Calculated properties

We ran transition-state theory on rev-vdW-DF2//r2SCAN+rVV10 on the reaction O-H* + SiCl4 → O-SiCl3* + HCl (first ligand exchange) on Si(100)-(2×1), with one OH and one H on each dimer, and every OH on the same side of the row (1.18 nm² cell) (remark: r2SCAN+rVV10 missed its lab check on barriers) and found that its log10 of the rate constant of crossing the barrier in s⁻¹ (from the adsorbed state, 300 °C) is 7.4 and its log10 of the rate constant of crossing the barrier in s⁻¹ (from the adsorbed state, 400 °C) is 8.0.
When an O atom (bonded to 1 In, 2 Ga and 1 Zn; 2.58 Å from the defect) at an O vacancy holding one H (charge +1; as H on metal; the missing O was bonded to 1 In and 3 Ga; nearest metals Ga at 1.6 Å, Ga at 2.3 Å, In at 2.4 Å, Ga at 2.5 Å and Ga at 3.1 Å) in amorphous In-Ga-Zn oxide (In:Ga:Zn = 1:3:2) is calculated with HSE06 on r2SCAN geometries (remark: such values missed their lab check; a learned potential made the glass), the quadrupole coupling C_Q of ¹⁷O is 2.94 MHz.
When an arsenic-on-aluminum substitution (As(Al)) in alpha-Al2O3 (R-3c) (charge +1, spin 1/2, about C3 symmetry, nucleus: Al with 6 O at 1.83 to 2.02 Å, 2.73 Å from the atom with the most spin) is calculated with DD-PBE0 on HSE06 geometries (remark: this charge is never the stable one), the quadrupole coupling eQVzz/h of ²⁷Al is 4.77 MHz and the net spin on the atom (in its Voronoi cell) is -0.001 electrons.
We ran ωB97M-V//ωB97X-D3(BJ) on gaseous Ta(OEt)⁺ (cation of: ethoxotantalum) (remark: a ground state's spin is unsure) and found that its ground-state spin multiplicity is 4.
We ran transition-state theory on r2SCAN+rVV10 on thiophene adsorbed on a-HfO2 (6.7 OH/nm²) (surface cell area 1.19 nm², p = 10 Pa) (remark: not checked against measurements; one patch of a glass that a learned potential made) and found that its log10 of the equilibrium fractional coverage by the intact molecule, ignoring reactions (250 °C) is -5.0.
We ran DFT (PBEsol) on a random distribution of Ta on the Si sublattice of TaSi2 (P6_222) (Si-site fraction 9%, overall site fraction 5.8/100) and found that its density is 9.92 g/cm³ and its volume change from the perfect crystal with as many sites (uncertain by 0.5 points or more) is 2.8 %.
When SiMe4 adsorbed on bare monoclinic ZrO2(-111) (coverage 0.75 per nm², intact) is calculated with RPBE-D3//r2SCAN+rVV10 (remark: not checked against measurements), the adsorption energy (negative if bound) is -0.58 eV.
We ran r2SCAN-D4/SMD//B3LYP-D4 on the aqueous reaction of water with the SiGe model cluster SiH2(OH)-GeH3 that breaks the Si–Ge bond (microsolvated by 3 additional waters, in pure water, associative channel) (remark: this method missed its lab check; ωB97M-V's barriers for Ge and SiGe are far above those from measured etch rates) and found that its Gibbs energy barrier at 25 °C (largest rise from the reactants or any minimum reached first) is 78.2 kJ/mol and its log10 of the Eyring rate per bond in s⁻¹ (25 °C, in pure water) is -0.9.
When a C atom (in CH3; bonded to 3 H, and to Si of the surface; one of 3 alike) of reacted InMe3 (split into In (on N) and 3 × CH3 (on Si)) on adsorbate-free β-Si3N4(0001) (0.67 nm⁻² coverage) is calculated with r2SCAN+rVV10 (remark: the surface is metastable, as it has a lower form; other products may be lower), the bond length C-H is 1.09 Å, the bond length C-Si (to the surface) is 1.87 Å and the height above the adsorbate-free surface's top heavy atom is 1.4 Å.
We ran r2SCAN+rVV10 on 4H-SiC(0001), with one H on each top Si atom, after adsorbing 3.1 HCl per nm² (0.98 nm² cell) (remark: a rebuilt layer, which a real surface needn't reach; on the hexagonally stacked one of this polytype's two terraces) and found that its mean Bader charge before the modification (surface Si bonded to 1 Cl of the added atoms) is 2.87 e, its mean Bader charge after the modification (surface Si bonded to 1 Cl of the added atoms) is 2.94 e, its mean length of the intact back bonds to C before the modification (surface Si bonded to 1 Cl of the added atoms) is 1.879 Å and its mean length of the intact back bonds to C after the modification (surface Si bonded to 1 Cl of the added atoms) is 1.861 Å.
When S substituting for Cu at the unstable stacking fault for 1/2[1-10] slip on (110) in Cu (Fm-3m) is calculated with PBEsol on r2SCAN geometries (remark: not checked against measurements), the segregation energy (on the site nearest the fault plane, negative if bound) is -0.780 eV.
We ran ωB97M-V/SMD//B3LYP-D4 on Si–C bond cleavage by HF in the low-k organosilicate cluster model SiF3-CH3 in aqueous solution (1 further explicit water, etchant at 1 mol/L, associative path) (remark: this method missed its lab check) and found that its gas-phase electronic part of the Gibbs energy barrier at 25 °C is 161.1 kJ/mol, its continuum solvation part of the Gibbs energy barrier at 25 °C is -57.6 kJ/mol, its zero-point part of the Gibbs energy barrier at 25 °C is -1.1 kJ/mol, its thermal enthalpy part of the Gibbs energy barrier at 25 °C is -0.8 kJ/mol and its entropic (-TΔS) part of the Gibbs energy barrier at 25 °C is 44.2 kJ/mol.
When the gas-phase dissociation IrH2F⁺ → IrHF + H⁺ is calculated with ωB97M-V//ωB97X-D3(BJ) (remark: not checked against measurements; a ground state's spin is unsure), the dissociation energy at 0 K is 7.06 eV.
When the Si adatom on Ni/Si-terminated fluorite NiSi2(331) (bulk-truncated surface, most stable termination) is calculated with RPBE + transition-state theory with r2SCAN vibrations (remark: the same calculation in r2SCAN missed its lab check on pure metals' adatoms; this ideal face wouldn't be stable in equilibrium), the log10 of the defect's own diffusion coefficient in cm²/s at 300 °C (along [-110]) is -8.1.
We ran HSE06 ΔSCF on r2SCAN+rVV10 geometries on an F atom (bonded to Si of the surface; one of 2 alike) of reacted ClF3 (split into CH3Cl (with CH3 from the slab, with no bond to the surface), CH3F (with CH3 from the slab, with no bond to the surface) and 2 × F (on Si)) on (101) face of alpha-cristobalite SiO2 with 2.4 O-bound trimethylsilyl groups and 2.4 OH groups per square nanometre (0.61 nm⁻² coverage) (remark: not checked against measurements; one of several forms of this termination; other products may be lower) and found that its core-level F 1s binding-energy shift (relative to F bonded to Cl in gaseous ClF3, the mean over its unlike such atoms) is -2.22 eV.
When the aqueous conversion of [Cu(CHN4)(H2O)4]⁺ (square pyramidal, doublet, ligand bound by 1 ring N) to [Cu(CHN4)(H2O)5]⁺ (octahedral, doublet, ligand bound by 1 ring N) (balanced by liquid water; ligand, in any protonation state: tetrazolate) is calculated with ωB97M-V/SMD//B3LYP-D4 with no outer waters (remark: not checked against measurements), the standard Gibbs energy change at 25 °C is 2.8 kJ/mol.
When RhNbSi (Pnma) (r²SCAN meta-GGA geometry, axes labelled c, a, b from longest to shortest) is calculated with r2SCAN + Boltzmann transport with a constant mean free path (remark: not checked against measurements), the transverse orbital magnetoresistance Δρ/ρ (averaged over three axes, with field times mean free path at 100 T nm) is 2.7 %, the transverse orbital magnetoresistance Δρ/ρ (averaged over three axes, with field times mean free path at 1000 T nm) is 94 %, the longitudinal orbital magnetoresistance Δρ/ρ (averaged over three axes, with field times mean free path at 100 T nm) is 1.3 % and the longitudinal orbital magnetoresistance Δρ/ρ (averaged over three axes, with field times mean free path at 1000 T nm) is 27 %.
When the gas-phase dissociative electron attachment e⁻ + SnH3(tBu) → SnH2(tBu)⁻ + H is calculated with B2GP-PLYP-D3(BJ)//ωB97X-D3(BJ) (remark: not checked against measurements), the thermochemical threshold energy at 0 K is 1.31 eV.
We ran B2GP-PLYP-D3(BJ)//ωB97X-D3(BJ) on the gas-phase ion-pair formation e⁻ + Al(OAc)2 → Al(OAc)⁺ + OAc⁻ + e⁻ (remark: not checked against measurements) and found that its thermochemical threshold energy at 0 K is 8.52 eV.
We ran HSE06-D3(BJ)//r2SCAN+rVV10 on the etch step (*Ge)2(*GeH)GeH + CF2(g) → (*Ge)(*GeH)GeH-CF2-*Ge (CF2 inserting into the Ge-Ge back bond) on dimerized Ge(100)-(2×1) with one terminal Ge-H bond per dimer atom (computational cell spanning 1.28 nm² in the surface plane) (remark: its k-points omit Γ, so the gap may be too wide) and found that its calculated gap of the thin slab with its surface states (before the step) is 1.75 eV, its highest occupied level of the slab (before the step, relative to vacuum) is -5.11 eV, its lowest unoccupied level of the slab (before the step, relative to vacuum) is -3.36 eV, its calculated gap of the thin slab with its surface states (at the transition state) is 1.54 eV and its calculated gap of the thin slab with its surface states (with the products adsorbed) is 1.79 eV.
We ran PBEsol + Boltzmann transport with a constant mean free path on CoMoB (Pnma) (r²SCAN meta-GGA geometry, axes labelled c, a, b from longest to shortest) (remark: not checked against measurements) and found that its transverse orbital magnetoresistance Δρ/ρ (averaged over three axes, with field times mean free path at 100 T nm) is 2.5 %, its transverse orbital magnetoresistance Δρ/ρ (averaged over three axes, with field times mean free path at 1000 T nm) is 75 %, its longitudinal orbital magnetoresistance Δρ/ρ (averaged over three axes, with field times mean free path at 100 T nm) is 0.80 % and its longitudinal orbital magnetoresistance Δρ/ρ (averaged over three axes, with field times mean free path at 1000 T nm) is 15 %.
We ran scalar-relativistic MP2 on a single gas-phase pair of neutral Pd and Cs atoms (classical trajectories on the repulsive branch of the lowest potential curve found, at the stated c.m. energy) (remark: not checked against measurements) and found that its momentum-transfer cross section (at 100 eV) is 5.32 Å² and its momentum-transfer cross section (at 300 eV) is 3.56 Å².
We ran harmonic transition-state theory on rev-vdW-DF2 on CCHCH2CHCCH2CH2CHO* → CCHCH2CHCCH2CH2CO* + H* on Ir(111) (remark: this method missed its lab check on barriers) and found that its log10 of the forward rate constant in s⁻¹ (200 °C) is 12.5, its log10 of the forward rate constant in s⁻¹ (300 °C) is 12.6, its log10 of the forward rate constant in s⁻¹ (400 °C) is 12.7 and its log10 of the backward rate constant in s⁻¹ (300 °C, per site at unit coverages) is 4.1.
When a C atom (in C11H24HfN3, which has no bond to the surface; bonded to H, 2 C and Hf; one of 5 alike) of reacted HfCp(NMe2)3 (turned into C11H24HfN3 (with H from the slab, with no bond to the surface)) on (0001) surface of ruthenium with every fcc hollow occupied by one hydrogen atom (0.99 nm⁻² coverage) is calculated with r2SCAN on r2SCAN+rVV10 geometries (remark: other products may be lower), the Bader charge of C (ground state) is -0.19 e and the range of the initial-state C 1s shifts over the like atoms (highest less lowest) is 0.34 eV.
We ran ωB97M-V/SMD//B3LYP-D4 with no outer waters on the solution-phase reaction C4H6O6 + [TiO(OH)4]²⁻ → H2O + [Ti(C4H3O6)(OH)3(H2O)]²⁻ (solvent: water) (ligand, in any protonation state: L-tartrate) (remark: not checked against measurements, and ωB97M-V/SMD's mean absolute error on binding constants is 8.1 log units) and found that its log10 of the equilibrium constant at 25 °C is 23.9 and its standard Gibbs energy of reaction at 25 °C is -136.6 kJ/mol.
When gaseous CH3C(CH2)CH3 is calculated with PBE0-D3(BJ), the shortest C-H distance is 1.080 Å, the longest C-H distance is 1.09 Å, the shortest C-C distance is 1.330 Å and the longest C-C distance is 1.50 Å.
We ran PBE0-D3(BJ) on gaseous HfF(NMe2)3 and found that its Hf-F distance (centre to ligand) is 1.934 Å, its Hf-N distance (centre to ligand) is 2.020 Å, its intrinsic atomic orbital charge on the central Hf is 1.49 e and its Bader charge on the central Hf is 2.51 e.
We ran r2SCAN meta-GGA on a niobium-on-magnesium substitution (Nb(Mg)) in MgO (energetically preferred configuration in each charge state) (remark: not checked against measurements) and found that its relaxation volume (charge +1, Fermi level at the valence band top) is 7.1 Å³ and its relaxation volume (charge +1, Fermi level at the conduction band bottom) is 16.9 Å³.
When an O atom (of a hydroxyl; neighbours Zn at 1.97 Å (which has 4 O), Zn at 2.05 Å (4 O), In at 2.22 Å (5 O); H at 0.984 Å; 0.98 Å from the defect) at an O vacancy holding two H (charge +2; as one H on metal and a hydroxyl; the missing O was bonded to 3 Ga; nearest metals Ga at 1.6 Å, Ga at 2.1 Å, Ga at 2.7 Å, Ga at 2.9 Å and In at 3.4 Å) in a-InGaZnO4 (cooling rate 3 K/ps) is calculated with r2SCAN meta-GGA (remark: such values missed their lab check; a learned potential made the glass; includes a lasting rearrangement of the glass), the quadrupole coupling C_Q of ¹⁷O is -4.78 MHz and the field-gradient asymmetry η is 0.21.
When a single gas-phase pair of neutral Sc and Os atoms (lowest state found, E(AB) − E(A) − E(B)) is calculated with scalar-relativistic Hartree-Fock (remark: not checked against measurements; lacks spin-orbit coupling, which matters here), the interaction energy (1 Å apart) is 137.3 eV, the interaction energy (1.1 Å apart) is 84.30 eV, the interaction energy (1.2 Å apart) is 51.82 eV, the interaction energy (1.3 Å apart) is 31.59 eV, the interaction energy (1.4 Å apart) is 19.16 eV and the interaction energy (1.5 Å apart) is 11.81 eV.
We ran unimolecular rate theory on ωB97M-V//PBE0-D3(BJ) on gaseous CH3C(CH3)2CH3 (10 Pa partial pressure, N2 buffer gas at 100 Pa) (remark: this method missed its lab check on main-group rates) and found that its log10 of an upper bound on the total one-step unimolecular decomposition rate in s⁻¹ (100 °C) is -30.3, its log10 of an upper bound on the total one-step unimolecular decomposition rate in s⁻¹ (200 °C) is -19.6, its log10 of an upper bound on the total one-step unimolecular decomposition rate in s⁻¹ (300 °C) is -12.6, its log10 of an upper bound on the total one-step unimolecular decomposition rate in s⁻¹ (400 °C) is -7.7 and its temperature at which an upper bound on the total one-step unimolecular decomposition rate reaches 0.01 s⁻¹ is 570 °C.
We ran ωB97M-V without VV10//ωB97X-D3(BJ) on gaseous AlF (name: aluminium monofluoride) and found that its dipole moment is 1.66 D.